{"compound": "Mg5ZnO6", "space_group": "P2/m", "system": "substitutional nitrogen on the oxygen site (N_O) (site 3 of 4), 8.33% N doping", "method": "GGA-PBE", "net magnetic moment of the simulation cell (spin only) [μ_B]": 0.999, "largest single-site spin moment (m_max) [μ_B]": 0.394}
{"compound": "MgO", "space_group": "I4/mmm", "system": "neutral magnesium vacancy (V_Mg), 32-atom simulation cell, -1.2% equibiaxial strain parallel to (001)", "method": "GGA-PBE", "remark": "doubtful", "net magnetic moment of the simulation cell (spin only) [μ_B]": 1.909}
{"compound": "SnSiO4", "space_group": "Cmmm", "system": "Bi substituting for Sn, 1 in 4", "method": "GGA-PBEsol", "remark": "doubtful", "net magnetic moment of the simulation cell (spin only) [μ_B]": 0.251, "largest single-site spin moment (m_max) [μ_B]": 0.057}
{"compound": "In2GaPAs2", "space_group": "P1", "system": "neutral gallium vacancy (V_Ga) (next to 4 As), 24-site supercell", "method": "GGA-PBE", "remark": "doubtful", "net magnetic moment of the simulation cell (spin only) [μ_B]": 0.204, "largest single-site spin moment (m_max) [μ_B]": 0.042}
{"compound": "Pb2HfTiO6", "space_group": "I4mm", "system": "In substituting for Pb, 1 in 8", "method": "r²SCAN", "net magnetic moment of the simulation cell (spin only) [μ_B]": 1}
{"compound": "BiSbO4", "space_group": "Cmmm", "system": "neutral Bi vacancy, 24-atom cell", "method": "r²SCAN+rVV10", "remark": "doubtful: the moment doesn't fit the electron count, so bands are partly filled on this k-mesh", "net magnetic moment of the simulation cell (spin only) [μ_B]": 0.570, "largest single-site spin moment (m_max) [μ_B]": 0.064}
{"compound": "MoWSe4", "space_group": "P-3m1", "system": "neutral antisite selenium on the molybdenum sublattice (Se_Mo), 36-site supercell", "method": "PBE+D3(BJ)", "remark": "doubtful", "net magnetic moment of the simulation cell (spin only) [μ_B]": 0.397, "largest single-site spin moment (m_max) [μ_B]": 0.142}
{"compound": "InAl4P5", "space_group": "Cm", "system": "neutral Al vacancy (site 1 of 4), 30-atom cell", "method": "GGA-PBE", "remark": "doubtful: the moment doesn't fit the electron count, so bands are partly filled on this k-mesh", "net magnetic moment of the simulation cell (spin only) [μ_B]": 1.994, "largest single-site spin moment (m_max) [μ_B]": 0.237}
{"compound": "InGaAl2N4", "space_group": "P-42m", "system": "substitutional mercury on the aluminum site (Hg_Al), on 1 of 8 sublattice sites", "method": "GGA-PBEsol", "remark": "doubtful: the moment doesn't fit the electron count, so bands are partly filled on this k-mesh", "net magnetic moment of the simulation cell (spin only) [μ_B]": 0.777, "largest single-site spin moment (m_max) [μ_B]": 0.086}
{"compound": "β-GaS", "space_group": "P63/mmc", "system": "substitutional germanium on the gallium site (Ge_Ga), biaxial ε∥ = +0.8% on (0001), doping level 1/16", "method": "PBE+D3(BJ)", "remark": "doubtful: the moment doesn't fit the electron count, so bands are partly filled on this k-mesh", "net magnetic moment of the simulation cell (spin only) [μ_B]": 0.555, "largest single-site spin moment (m_max) [μ_B]": 0.075}
{"compound": "SnSi5N8", "space_group": "Pm", "system": "neutral silicon vacancy (V_Si) (site 4 of 5), 28-site supercell", "method": "GGA-PBEsol", "remark": "doubtful: the cell isn't fully relaxed", "net magnetic moment of the simulation cell (spin only) [μ_B]": 1.999, "largest single-site spin moment (m_max) [μ_B]": 0.403}
{"compound": "zinc-blende MgSe", "space_group": "F-43m", "system": "In substituting for Mg, 1 in 27", "method": "GGA-PBE", "remark": "doubtful", "net magnetic moment of the simulation cell (spin only) [μ_B]": 0.247, "largest single-site spin moment (m_max) [μ_B]": 0.077}
{"compound": "MgZnSe2", "space_group": "P3m1", "system": "substitutional gallium on the magnesium site (Ga_Mg), 11.1% Ga doping", "method": "GGA-PBE", "remark": "doubtful", "net magnetic moment of the simulation cell (spin only) [μ_B]": 0.250, "largest single-site spin moment (m_max) [μ_B]": 0.051}
{"compound": "SnGeSiN4", "space_group": "P21/m", "system": "neutral Ge vacancy, 28-atom cell", "method": "GGA-PBEsol", "net magnetic moment of the simulation cell (spin only) [μ_B]": 4, "largest single-site spin moment (m_max) [μ_B]": 0.679}
{"compound": "BaSrTi2O6", "space_group": "R3m", "system": "substitutional nitrogen on the oxygen site (N_O) (5-fold site), 16.7% N doping", "method": "r²SCAN", "net magnetic moment of the simulation cell (spin only) [μ_B]": 1, "largest single-site spin moment (m_max) [μ_B]": 0.655}
{"compound": "MgZnGeO4", "space_group": "C2/m", "system": "substitutional nitrogen on the oxygen site (N_O) (site 1 of 3), 6.25% N doping", "method": "GGA-PBE", "net magnetic moment of the simulation cell (spin only) [μ_B]": 0.999, "largest single-site spin moment (m_max) [μ_B]": 0.382}